DFT results

[r2SCAN] V₂Nb₂MoWP₆ (R3, no. 146): ρ = 7.136 g/cm^3, ⟨d_NN⟩ = 2.446 Å, a-axis length = 5.616 Å, c = 19.25 Å, mean interatomic distance between molybdenum and its 6 nearest neighbouring atoms = 2.468 Å, mean interatomic distance between tungsten and its 6 nearest neighbouring atoms = 2.467 Å
[r2SCAN] HfZr3Mo4N4 (I4mm): ρ = 9.226 g/cm^3, ⟨d_NN⟩ = 2.230 Å, a-axis length = 4.528 Å, c = 15.66 Å, mean first-shell distance ⟨R⟩ for the Mo site = 2.211 Å
[r2SCAN] gold copper indium sulfide AuCuIn₂S₄ (I-4, no. 82): ρ = 5.674 g/cm^3, ⟨d_NN⟩ = 2.380 Å, a-axis length = 5.638 Å, c = 11.39 Å, average of the 4 shortest interatomic distances from the S site = 2.452 Å
[r2SCAN] lanthanum manganese iron germanide LaMnFeGe₂ (I-4m2, no. 119): ρ = 6.863 g/cm^3, ⟨d_NN⟩ = 2.668 Å, a-axis length = 4.164 Å, c = 11.02 Å, average of the 4 shortest interatomic distances from the Ge site = 2.528 Å
[r2SCAN] BeZn₃Te₃S (Cm, no. 8): ρ = 5.248 g/cm^3, ⟨d_NN⟩ = 2.353 Å, a-axis length = 8.219 Å, b = 8.253 Å, c = 7.059 Å, angle β between the conventional lattice vectors a and c = 125.0 deg
[PBEsol] AgAuAlAsS₄ (P1, no. 1): ρ = 5.303 g/cm^3, ⟨d_NN⟩ = 2.302 Å, a-axis length = 4.972 Å, b = 5.858 Å, c = 6.493 Å, mean interatomic distance between silver and its 4 nearest neighbouring atoms = 2.558 Å
[r2SCAN] Nb-Fe-Au compound NbFe₄Au (F-43m, no. 216): ρ = 10.51 g/cm^3, ⟨d_NN⟩ = 2.555 Å, a-axis length = 6.872 Å, average of the 16 shortest interatomic distances from the Nb site = 2.879 Å
[r2SCAN] Zr₃MoCN₃ (Amm2, no. 38): ρ = 7.455 g/cm^3, ⟨d_NN⟩ = 2.223 Å, a-axis length = 3.222 Å, b = 6.409 Å, c = 9.141 Å, average of the 6 shortest interatomic distances from the Mo site = 2.284 Å
[PBEsol] Cd₃Hg₃S₂Se₄ (P-3m1, no. 164): ρ = 8.431 g/cm^3, ⟨d_NN⟩ = 2.778 Å, a-axis length = 3.929 Å, c = 19.43 Å, average of the 6 shortest interatomic distances from the Hg site = 2.823 Å
[r²SCAN+D3(BJ)] LiTeO₃F (C2/m, no. 12): ρ = 3.961 g/cm^3, ⟨d_NN⟩ = 1.826 Å, a-axis length = 9.668 Å, b = 7.821 Å, angle β between the conventional lattice vectors a and c = 91.79 deg, mean interatomic distance between tellurium and its 4 nearest neighbouring atoms = 1.817 Å
[r2SCAN] Ca₂PN₃ (Cmc2₁, no. 36): ρ = 3.073 g/cm^3, ⟨d_NN⟩ = 1.883 Å, a-axis length = 10.84 Å, b = 6.146 Å, c = 4.971 Å, average of the 4 shortest interatomic distances from the Ca site = 2.417 Å
[r²SCAN+rVV10] tin iron iodide SnFe₂I₆ (C2/m, no. 12): ρ = 5.230 g/cm^3, ⟨d_NN⟩ = 2.851 Å, a-axis length = 17.81 Å, b = 4.185 Å, c = 8.662 Å, angle β between the conventional lattice vectors a and c = 102.8 deg
[r2SCAN] HfTa2NbC4 (Pmm2): ρ = 12.36 g/cm^3, ⟨d_NN⟩ = 2.235 Å, a-axis length = 3.187 Å, b = 4.499 Å, c = 6.385 Å, average of the 6 shortest interatomic distances from the Nb site = 2.267 Å
[r²SCAN+rVV10] Pb₂TeBrCl (C2/m, no. 12): ρ = 6.525 g/cm^3, ⟨d_NN⟩ = 3.007 Å, a-axis length = 19.36 Å, b = 4.495 Å, c = 7.769 Å, angle β between the conventional lattice vectors a and c = 98.36 deg
[r2SCAN] SrSn2TeS2 (C2): ρ = 5.005 g/cm^3, ⟨d_NN⟩ = 2.967 Å, mean interatomic distance between tellurium and its 6 nearest neighbouring atoms = 3.166 Å, mean interatomic distance between sulfur and its 6 nearest neighbouring atoms = 3.012 Å
[r2SCAN] Cs2SrCdCl6 (Fm-3m), +0.8% biaxial strain in the (110) plane: ρ = 3.441 g/cm^3, ⟨d_NN⟩ = 2.888 Å, shortest Cs–X distance (X in the first shell) = 3.830 Å, distance from cesium to the furthest atom in its first coordination sphere = 3.892 Å, ε_⊥ (normal to the (110) plane) = -0.728 %